| compound | space group | case | theory | remark | result |
|---|---|---|---|---|---|
| SiO$_2$ on the (0001) and (000-1) surfaces of 4H-SiC | - | Si atom (bonded to 1 O at 1.66 Å and 4 C at 1.87 to 2.01 Å; bonded to the added C; 0.3 Å into the 4H-SiC from the interface at the C face (000-1) of 4H-SiC) at interstitial C (charge -1; spin moment 1 μB; 2.2 Å into the 4H-SiC from the interface at the C face (000-1) of 4H-SiC) in a stack | PBEsol ΔSCF on HSE06 geometries | atoms' shifts narrowly missed their lab check; one small model of the interface; the frozen core made Si's shifts 12% too large in test molecules | initial-state (IS) core-level shift ΔE$_{IS}$ of Si 2p, with the mean binding energy inside defect-free 4H-SiC taken as zero -0.45 eV; final-state contribution to the Si 2p core-level shift relative to the mean line inside defect-free 4H-SiC 0.18 eV |
| PdSn3 | Cmce | r2SCAN structure, axes b < c < a | hybrid DFT (HSE06) | - | average Fermi velocity 8.27 ×10⁵ m/s |
| splitting of chemisorbed SiHBr into adsorbed SiH and a bromine adatom on Si-terminated MoSi$_2$(112) with the tetragonal structure | - | - | rev-vdW-DF2 | not checked against measurements; the surface itself rearranges | Δ$_r$E for separately adsorbed species -0.34 eV |
| In$_2$O$_3$ in the amorphous phase | - | In atom (bonded to 5 O; 2.59 Å from the defect) at interstitial H (charge +1; as a hydroxyl; nearest metals In at 2.6 Å, In at 2.6 Å, In at 2.6 Å, In at 3.1 Å and In at 3.5 Å) | DFT (r2SCAN) | not checked against measurements; a learned potential made the glass; without the cell's charged background, about 0.2 eV higher per unit of positive charge; with the core hole its sign may differ | In 1s binding energy shift in the initial-state approximation, relative to the In mean in the pristine film 0.12 eV; initial-state contribution to the In 1s binding energy shift, referenced to the same atom with no defect present 0.36 eV |
| CH$_3$C(CH$_2$)NC(CH$_3$)N* fragmentation step giving CH$_3$C(CH$_2$)N* + CH$_3$CN* on an Cu(111) slab | - | - | harmonic transition-state theory on rev-vdW-DF2 | this method missed its lab check on barriers | log10 k$_{fwd}$ (s⁻¹) at 200 °C 1.6; log10 k$_{fwd}$ (s⁻¹) at 300 °C 3.7; log10 k$_{fwd}$ (s⁻¹) at 400 °C 5.2; log10(k$_{rev}$/s⁻¹) at 300 °C, per site at unit coverages 7.5 |
| reaction AuF$_2$(g) → AuF(g) + F(g) | - | - | r2SCAN-D4//ωB97X-D3(BJ) | not checked against measurements; includes a large, rough spin-orbit shift | D_0 3.61 eV |
| gas-phase dissociative ionization e⁻ + InCl2(OPh) → InCl(OPh)⁺ (rearranged) + Cl + 2 e⁻ | - | - | ωB97M-V//ωB97X-D3(BJ) | not checked against measurements | 0 K thermochemical threshold energy 11.12 eV |
| AlN | - | interstitial Mn, direction-averaged, q = +1, n$_{def}$ = 1e20 cm⁻³, carrier-phonon scattering not included | r2SCAN + T-matrix and Boltzmann transport | this method missed its lab check on dopants that give free carriers; the defect's scattering is probably a little low | reduction in lattice thermal conductivity at room temperature 47 %; Δ(1/κ) at room temperature 2.6 m K/kW |
| dried amorphous SiO2, with strained, exposed Si and 1.4 free OH per nm² | - | reaction Ge2H6 → GeH3* + GeH3* (opening one of the surface's Si-O bonds), 1.45 nm² cell, gas at 10 Pa | transition-state theory on ωB97M-V//r2SCAN+rVV10 | r2SCAN+rVV10 missed its lab check on sticking probabilities; one patch of a glass that a learned potential made; the product can fall back, so it assumes a further step that takes 1 s; the slab has a lower form; with estimated vibrations | log10 of the net turnover frequency in s⁻¹ at 150 °C, neglecting competing reactions -11.7; log10 of the net turnover frequency in s⁻¹ at 250 °C, neglecting competing reactions -9.6; log10 of the net turnover frequency in s⁻¹ at 350 °C, neglecting competing reactions -8.5; log10 of the net turnover frequency in s⁻¹ at 450 °C, neglecting competing reactions -8.9 |
| clean (110) facet of W | - | bis(tert-butylimido)bis(dimethylamido)molybdenum adsorbed on a full inhibitor layer of ethanol (bound by EtOH → C2H5O* + ½ H2; 6.7 per nm²), simulation cell cross-section 1.48 nm² | r2SCAN+rVV10 | not checked against measurements | energy change on adsorption of the intact molecule (negative if bound) -0.81 eV |
| Heusler InNi$_2$Sc | - | r2SCAN-relaxed structure | PBEsol + Boltzmann transport with a constant mean free path | not checked against measurements | orbital contribution to the transverse MR ratio (3-axis avg., B·λ = 100 T·nm) 0.85 %; orbital contribution to the transverse MR ratio (3-axis avg., B·λ = 1000 T·nm) 27 %; ordinary (orbital) longitudinal magnetoresistance averaged over three axes at a field–mean-free-path product of 100 T nm 0.29 %; ordinary (orbital) longitudinal magnetoresistance averaged over three axes at a field–mean-free-path product of 1000 T nm 7.9 % |
| GaN | - | Se dopant on a N site, charge +1, atom: Ga with 3 N at 1.91 Å and 1 Se at 2.32 Å, 2.3 Å from the defect | PBEsol ΔSCF on r2SCAN geometries | such values missed their lab check, which had only other elements | Ga 2p core-level shift relative to the perfect crystal 0.67 eV |
| uptake of one C3H4O4 molecule by [NbO(OH)3(H2O)2](aq) to produce [NbO(C3H2O4)(OH)(H2O)2](aq) with loss of 2 H2O | - | ligand, in any protonation state: malonate | PBE0-D3(BJ)/SMD//B3LYP-D4 with no outer waters | not checked against measurements, and ωB97M-V/SMD's mean absolute error on binding constants is 8.1 log units | log K value for the reaction at 25 °C 4.6 |
| reaction AlCpI2* → AlCpI* + I* on Al-terminated γ-TiAl(110) | - | - | optB88-vdW//rev-vdW-DF2 | this method puts whole depositions too far uphill | Δ$_r$E for separately adsorbed species -0.28 eV |
| amorphous InGaZnO4 | - | O atom (bonded to 1 In, 2 Ga and 1 Zn; to 1 In, 1 Ga and 1 Zn without the defect; 3.83 Å from the defect) at interstitial H (charge -1; as a hydroxyl; nearest metals Ga at 2.4 Å, Zn at 2.7 Å, In at 2.7 Å, Ga at 2.9 Å and Ga at 3.0 Å) | DFT (r2SCAN) | not checked against measurements; a learned potential made the glass; metals trap two of the electrons, and in HSE06 such forms are almost never as stable as charge +1; includes a lasting rearrangement of the glass; without the cell's charged background, about 0.2 eV higher per unit of positive charge; with the core hole its sign may differ | O 1s binding energy shift in the initial-state approximation, relative to the O mean in the pristine film -0.11 eV; initial-state contribution to the O 1s binding energy shift, referenced to the same atom with no defect present 0.12 eV |
| Si dangling bond (backed by three O) with added Cl near the interface of nitrided SiO2 on Si(001) | - | in the amorphous SiO$_2$, 5.9 Å away from interface 1 | DFT (r2SCAN) | one site in one model; the site was built around H, so may be tight; a lower structure may be missing; not checked against measurements | passivation reaction energy referenced to molecular Cl$_2$ (E$_F$ at Si mid-gap, negative = exothermic) -2.54 eV; passivation energy with HCl, releasing 1/2 H$_2$ (negative if exothermic, Fermi level at Si midgap) -1.58 eV |
| the reaction Al(CH3)BrCl* → Al(CH3)Cl* + Br* on Al-terminated Al3Ti(110) | - | - | r2SCAN+rVV10//rev-vdW-DF2 | the same calculation in rev-vdW-DF2 missed its lab check; the top lies below the separated reactants or products | barrier height from the adsorbed reactant to the transition state 0.14 eV; saddle-point energy with respect to the gaseous reactant -1.77 eV |
| AlBrI$_2$* → AlBrI* + I* on the Al-terminated Al$_3$Ta(110) surface | - | - | optB88-vdW//rev-vdW-DF2 | this method puts whole depositions too far uphill | Δ$_r$E for separately adsorbed species 0.27 eV |
| CH$_3$CCH* → CH$_2$CCH* + H* on the Si-terminated NiSi$_2$(111) surface | - | - | r2SCAN+rVV10//rev-vdW-DF2 | not checked against measurements | Δ$_r$E for separately adsorbed species 0.24 eV |
| AlCl3 on Si(100)-(2×1) bearing an OH–H pair on every dimer in the same-side (non-alternating) arrangement along the row | - | not dissociated, surface concentration 0.85E14 cm-2 | RPBE-D3//r2SCAN+rVV10 | not checked against measurements | adsorption energy relative to ½ Al$_2$Cl$_6$ -1.10 eV |
| amorphous In-Ga-Zn oxide (In:Ga:Zn = 10:1:1) | - | O atom (neighbours Ga at 1.93 Å (which has 5 O), In at 2.09 Å (5 O), In at 2.13 Å (4 O), In at 2.50 Å (7 O)), defect-free, quenched sample 3, 1 eV broadening, energy scale calibrated to ZnO's measured peak | r2SCAN with a full core hole | such values missed their lab check; a learned potential made the glass | X-ray absorption onset E$_{onset}$ at the O K edge (0.25 Mb criterion) 531.88 eV; O K-edge XAS centroid (528–548 eV) 538.53 eV; energy of the 1st of 2 peaks in the oxygen K-edge X-ray absorption spectrum 535.6 eV; energy position of oxygen K-edge XANES peak 2 of 2 539.4 eV |
| Ga$_2$O$_3$ in the amorphous phase | - | Ga atom (bonded to 5 O at 1.88 to 2.02 Å), sample 4, generated by quenching, no defect introduced | DFT (r2SCAN) | such values missed their lab check; a learned potential made the glass | C_Q(⁷¹Ga) -11.1 MHz; quadrupolar asymmetry 0.41 |
| NbAl$_3$ | I4/mmm | vacant Nb site, D0₂₂ phase | DFT (r2SCAN) | this method missed its lab check on diffusion in compounds; a lower path may exist | in-plane migration energy E$_m$ (⊥ c) 4.62 eV; basal-plane diffusion activation energy Q, E$_f$ + E$_m$, stoichiometric composition at 300 °C 6.49 eV |
| ionizing electron–molecule collision e + Pt(OH) → OH + Pt⁺ + 2e in the gas phase | - | - | CCSD(T)//ωB97X-D3(BJ) | not checked against measurements | 0 K thermochemical threshold energy 11.93 eV |
| Ni at the coincidence interface of Ru(0001) with Ti-terminated TiN(111) | - | one solute atom per 1.01 nm², matched at 16:13 surface cells, rotated by 13.9°, TiN strained by 0.3% and 0.3% | DFT (PBEsol) | the same calculation in r2SCAN missed its lab check; an idealized interface, with no sites tried inside the TiN; the conductor would break within itself first | change in ideal work of separation per segregant atom, Rice-Wang thermodynamic model, segregant on the TiN fracture surface (negative if embrittling) 0.47 eV |
| monoclinic Hf$_{0.5}$Zr$_{0.5}$O$_2$, space group P21/c, with La on 6.25% and Ta on 6.25% of cation sites | - | cell and ions relaxed to zero stress, single Hf$_{14}$Zr$_{14}$La$_2$Ta$_2$O$_{64}$ SQS cell | hybrid DFT (HSE06) | not checked against measurements | shortest pseudocubic lattice parameter 5.174 Å; length of the middle pseudocubic axis 5.205 Å; longest pseudocubic lattice constant 5.353 Å |
| (21$\bar{3}$2) twin boundary in hexagonal close-packed titanium | - | - | DFT (r2SCAN) | - | shortest Ti-Ti contact 2.55 Å |
| amorphous In-Ga-Zn oxide (In:Ga:Zn = 4:2:3) | - | Zn atom (bonded to 4 O; 3.35 Å from the defect) at interstitial H (charge -1; as H on metal; nearest metals In at 1.7 Å, In at 2.4 Å, In at 3.1 Å, Zn at 3.3 Å and Zn at 3.6 Å) | HSE06 on r2SCAN geometries | such values missed their lab check; a learned potential made the glass; usually not the lowest form at this charge | nuclear quadrupole coupling constant C_Q of ⁶⁷Zn 22.7 MHz |
| monoclinic (P21/c) HfO2 with Ce on 6.25% of the cation sites | - | stress-free, one quasi-random Hf30Ce2O64 cell | DFT (PBEsol) | - | average clamped static dielectric constant 19.2; smallest principal component of the clamped static dielectric tensor 16.0; middle principal static relative permittivity at fixed strain 19.7; highest principal static k value at fixed strain 21.8 |
| bare GaAs(110) surface | - | surface As atom (bonded to 3 Ga, and to Zn of the adsorbate; 0.2 Å below the adsorbate-free surface's top heavy atom) beside reacted ZnEt2 (split into C2H5Zn (on As) and C2H5 (on Ga)), coverage = 0.74/nm2 | r2SCAN ΔSCF on r2SCAN+rVV10 geometries | its lab check passed, but had no case like this; its calibration, in a metal, may not carry over; other products may be lower | As 3d5/2 BE (vs. E$_{vac}$ of the adsorbate-free surface, one-point calibration to experiment) 45.78 eV |
| interstitial hydrogen near the interface between amorphous HfO$_2$ and the underlying amorphous InGa$_3$Zn$_2$O$_8$ | - | 3.4 Å from interface 2 in a-HfO$_2$, bonded to 1 O for q = +1 and to 2 Hf for q = -1 | HISS | one site in one model; a metastable level in HSE06; the same calculation in HSE06 missed its lab check | (0/-1) charge transition level above the VBM of amorphous InGa$_3$Zn$_2$O$_8$ 2.57 eV |
| CsCl-type AgLa | - | r2SCAN-relaxed structure | r2SCAN + SOC + Boltzmann transport with a constant relaxation time | the same calculation in r2SCAN missed its lab check on Hall coefficients for a constant mean free path; the lattice has imaginary phonons at 295 K in one or more functionals | 295 K ordinary Hall coeff. (low field, − for electrons, + for holes) 1.28 ×10⁻¹⁰ m³/C |